Simulation summary

## β-Si3N4(0001) with 6.0 NH2 and 6.0 NH per nm², surface N atom (bonded to 2 Si, and to Si of the adsorbate; 1.4 Å below the adsorbate-free surface's top heavy atom) beside the adsorbed product of the step N-H* + N-Si(SiCl3)Cl2* → (N)2Si(SiCl3)Cl* + HCl (earlier: Si2Cl6 binds at N-H and loses Cl as HCl; SiCl3 = trichlorosilyl), coverage 0.67 per nm²
HSE06 ΔSCF on r²SCAN+rVV10 geometries results
remark: its lab check passed, but had no case like this; the product may have lower forms
N 1s core-level binding energy (CLBE, from the surface's pre-adsorption vacuum level, aligned to one measured peak): 401.10 eV
N 1s BE shift from the substrate signal: 0.66 eV

## low-cristobalite SiO2 (101) facet terminated by single silanols at 4.9/nm², N atom (in C4H12NOSi; bonded to 2 C and Si; accepting an H bond from O) of the adsorbed product of the step O-SiMe2(NMe2)* + N2O → O-SiMe(NMe2)(OMe)* + N2 (earlier: SiMe2(NMe2)2 binds at O-H and loses NMe2 as HNMe2), coverage 0.61 per nm²
r²SCAN ΔSCF on r²SCAN+rVV10 geometries results
remark: its lab check passed, but had no case like this; the product may have lower forms
N 1s core-level binding energy (CLBE, from the surface's pre-adsorption vacuum level, aligned to one measured peak): 404.66 eV